Computed values

Experimentally, InS (β, orthorhombic) has a smallest direct gap of 2.58 eV.
Q: What does LDA give for InS [P63/mmc]?
A: The computed lowest direct bandgap is 0.533 eV.

Q: What does MS0 give for TiSnSe4 [Imm2] (remark: doubtful: it includes the strain energy of another functional's geometry)?
A: The enthalpy of formation is -0.7 eV atom⁻¹.

Q: What does r2SCAN give for Cs2PdHg2Cl8 [C2/m] (remark: doubtful)?
A: The hole eff. mass (directional harmonic avg.) is 3.298 m_0.

Task: estimate the PET-MAD-S 1.6 (machine-learned potential) result for KLiZn3O4 [Cm] ((001)-plane biaxial strain: +1.5%).
Answer: volume per atom 12 A^3/atom

Q: What does WC give for ScBi [Pm-3m] (remark: doubtful)?
A: The average band velocity magnitude at EF is 3.003 10⁵ m/s.

Task: estimate the r2SCAN result for Ta4RhCu3Al4 [Amm2] (external pressure of 10 GPa).
Answer: DOS within ~0.4 eV of EF 0.567 states/eV per atom

Q: What does GAM give for Ni8CuAu3 [P-6m2] (external pressure of 1.5 GPa) (remark: doubtful)?
A: The net magnetic moment μ is 0.4 μ_B/atom.

Q: What does rVV10 give for C2Cl6Zn [P21/c] (external pressure of 2 GPa) (remark: doubtful)?
A: The hole eff. mass (directional harmonic avg.) is 1.376 m_0.

Q: What does SCAN+rVV10 give for BaCa2Cu2Ga2 [R-3m] (remark: doubtful: it includes the strain energy of another functional's geometry)?
A: The enthalpy of formation is -0.3 eV atom⁻¹.

Task: estimate the PBEsol result for In2Ga2PSb3 [P4mm].
Answer: unit-cell edge length a 3.884 Å, unit-cell parameter c 13.16 Å, volumetric mass density 6.401 g cm⁻³ and average nearest-neighbor distance ⟨dNN⟩ 2.732 Å

Q: What does r2SCAN give for Ag5Zn2 [I4/mmm]?
A: The volumetric mass density is 9.736 g cm⁻³, the average nearest-neighbor distance ⟨dNN⟩ is 2.781 Å, the unit-cell edge length a is 2.914 Å, the unit-cell parameter c is 26.91 Å and the average distance from the Zn site to its 13 nearest neighbors is 2.825 Å.

Q: What does vdW-DF2 give for HfNi5As [P4/mmm]?
A: The DOS within ~0.2 eV of EF is 0.493 states/eV per atom.

Task: estimate the r2SCAN+rVV10 result for CaInI3 [P21/m].
Answer: electron band mass 0.67 m_0

Q: What does HSE06 give for InTaNi2 [P4/mmm]?
A: The enthalpy of formation is -0.2 eV atom⁻¹.

Q: What does HSE06 give for Fe3Cu [Cmcm] (remark: doubtful: it includes the strain energy of another functional's geometry)?
A: The enthalpy of formation is 0.2 eV atom⁻¹.

Q: What does HSE06 give for Co2PdFe4 [I4mm] ((110)-plane biaxial strain: +1.6%)?
A: The DOS within ~0.2 eV of EF is 0.303 states/eV per atom, the spin polarisation near the Fermi level is -31.21 % and the maximum local spin moment is 3.342 μB.

Q: What does PBEsol give for Ba3Ta2CrO9 [P-3m1]?
A: The DOS within ~0.4 eV of EF is 0.132 states/eV per atom, the spin polarisation near the Fermi level is -78.51 %, the G_Hill is 105.0 GPa, the Young's modulus E in the Hill approximation is 263.0 GPa, the C11 is 313.6 GPa and the C12 is 105.9 GPa.

Q: What does r2SCAN give for YLu2Sc3Pd6 [Immm]?
A: The distance from Y to its farthest first-shell neighbor is 2.963 Å.

Task: estimate the r2SCAN+D3(BJ) result for Hf2VS6 [R-3].
Answer: unit-cell edge length a 6.088 Å, unit-cell parameter c 17.27 Å, volumetric mass density 5.393 g cm⁻³, average nearest-neighbor distance ⟨dNN⟩ 2.432 Å, shortest Hf–neighbor distance in the first coordination shell 2.516 Å and distance from Hf to its farthest first-shell neighbor 2.518 Å

Task: estimate the r2SCAN result for LaY3Ag2 [P4/mmm] (+1.2% uniaxial strain along [110]).
Answer: ⟨ε⊥⟩ -0.381 %

Q: What does PBEsol give for WRuNi2Ge2 [P4mm]?
A: The volume per atom is 13 A^3/atom.

Q: What does SevenNet-0 (machine-learned potential) give for La2Pd4Al3Si [P-4m2]?
A: The volume per atom is 20 A^3/atom.

Task: estimate the rev-vdW-DF2 result for InGeTe3 [R-3] ((0001)-plane biaxial strain: -3%).
Answer: E_strain 16.08 meV per atom and mean in-plane stress σ∥ (positive = tensile) -2.778 GPa

Task: estimate the optB88-vdW result for YMo4Cu3O12 [Im-3] (remark: doubtful: it includes the strain energy of another functional's geometry).
Answer: enthalpy of formation -2.0 eV atom⁻¹